Simulation summary

Task: estimate the optB88-vdW//rev-vdW-DF2 result for atomic aluminum adsorbed as a layer on Rh(211) (surface cell area 1.07 nm²) (remark: not checked against measurements).
Answer: mean formation energy per adsorbate (0.9 per nm², against Al(s)) -2.16 eV, mean formation energy per adsorbate (3.7 per nm², against Al(s)) -2.13 eV, mean formation energy per adsorbate (5.6 per nm², against Al(s)) -2.03 eV, mean formation energy per adsorbate (7.5 per nm², against Al(s)) -1.88 eV, mean formation energy per adsorbate (11.2 per nm², against Al(s)) -1.69 eV and mean formation energy per adsorbate (15.0 per nm², against Al(s)) -1.28 eV